Simulation summary

r²SCAN run on Mg_Rh at the Σ3 (111)[1-10] STGB in CsCl-type RhAl, substitutional at the most open Rh site, one solute per 0.61 nm² (remark: not checked against measurements) finished: bulk-to-segregation-site energy difference for the solute, substitutional in bulk RhAl as reference (negative = exothermic segregation) = -1.26 eV